Computed values

According to LAK on r2SCAN geometries, an In atom (bonded to 5 O; 3.78 Å from the defect) at an O vacancy (charge 0; the missing O was bonded to 2 Ga and 1 Zn; nearest metals Ga at 1.4 Å, Zn at 1.4 Å, Ga at 2.1 Å, Zn at 3.5 Å and Zn at 3.6 Å) in amorphous InGaZnO4 generated with a cooling rate of 3 K/ps (remark: such values missed their lab check, which had only other elements; a learned potential made the glass; the sign means little, as η is near 1) has a C_Q(¹¹⁵In) of -139 MHz.
According to r²SCAN, the (N_O–P_Si) defect complex in α-quartz silicon dioxide (charge 0, C1 symmetry, local vibrational mode: the highest of 3, shared by the defect's P and N) (remark: its lab check passed, but had no case like this) has a Δω_harm (¹⁴N → ¹⁵N at the defect N) of -35.6 cm⁻¹ and a Δω_harm (²⁸Si→³⁰Si, one Si at 1.65 Å from defect N) of -1.3 cm⁻¹.